Calculated properties

r2SCAN+rVV10 run on orthorhombic perovskite scandium aluminate, Ca dopant on a Sc site (CaSc), 1 in 8 (remark: doubtful: the moment doesn't fit the electron count, so bands are partly filled on this k-mesh) finished: total magnetization of the cell = 0.564 μB, largest single-site spin moment (m_max) = 0.083 μB
r²SCAN run on chalcopyrite copper gallium sulfide, Sn dopant on a Cu site (SnCu), 1 in 8 finished: unit-cell edge length a = 5.367 Å, c-axis lattice parameter = 10.71 Å, avg. dopant–NN distance (4 neighbors) = 2.764 Å, relative variation of the volume per atom = 3.656 %
r²SCAN run on Au4In2Sb in P21/m, neutral In-on-Sb antisite, 28-atom cell finished: mean outward relaxation of the nearest neighbours around the defect = 0.024 Å, greatest distance moved by any host atom = 0.087 Å
GGA-PBEsol run on intermetallic Pt3PdNi7 in No. 1, neutral Pt vacancy (VPt) (site 2 of 3), 33-atom cell finished: density of states within about 0.4 eV of the Fermi energy = 1.472 states/eV per atom, near-E_F spin polarization = -52.94 %, total magnetization of the cell = 18.15 μB, largest single-site spin moment (m_max) = 0.787 μB
r2SCAN+rVV10 run on intermetallic TiFeCoSn in No. 216, (110) surface, 6.3 Å film (remark: doubtful) finished: electron work function = 4.56 eV
HSE run on intermetallic Y3AgZn2 in No. 123, (101) surface, 6.7 Å film finished: electron work function = 3.35 eV
HISS run on intermetallic Ba5Ca in No. 123, neutral He interstitial (He_i), 24-atom cell finished: density of states within about 0.4 eV of the Fermi energy = 1.181 states/eV per atom
PET-OMat-S (machine-learned potential) run on Ge1 S5 Sc5 in No. 12 finished: Voigt–Reuss–Hill shear modulus = 52.34 GPa, VRH-averaged elastic modulus E = 128.3 GPa, Hill-averaged Poisson ratio = 0.225, polycrystalline longitudinal elastic wave velocity v_l = 6.531 km s⁻¹, transverse sound velocity v_t of the polycrystalline aggregate = 3.890 km s⁻¹, Debye temperature from elastic constants = 472.5 K
HISS run on Al2 As1 Sb1 in No. 26 finished: computed direct band gap = 1.824 eV
GGA-PBEsol run on intermetallic Ni3Cu in No. 166 finished: mean atomic volume = 10.6 Å³ per atom
SOGGA run on CsLaSTe in R3m, Y substituting for La, 1 in 13 finished: computed largest spacing between adjacent energy levels near the Fermi level = 1.419 eV, computed energy separation between the highest filled and lowest empty states = 1.419 eV
MACE-MPA-0 (machine-learned potential) run on Al1 Ga1 O5 Si1 in No. 36 finished: mean atomic volume = 9.9 Å³ per atom
r²SCAN run on C1 N1 Nb1 Zr1 in No. 25 finished: unit-cell edge length a = 3.211 Å, b-axis lattice constant = 4.543 Å, c-axis lattice parameter = 6.430 Å
HISS run on mercury phosphide (HgP2) in No. 33, (100) surface, 19.6 Å film (remark: doubtful: it includes the strain energy of another functional's geometry) finished: E_surf = 0.40 J/m^2
HISS run on palladium telluride (Pd8Te) in No. 139, (100) surface, 8.3 Å film finished: density of states within about 0.2 eV of the Fermi energy = 0.492 states/eV per atom
MACE-MPA-0 (machine-learned potential) run on Ir2HgO6 in P-31m, neutral Hg-on-Ir antisite, 27-atom cell, from the pure elements finished: formation enthalpy = 2.68 eV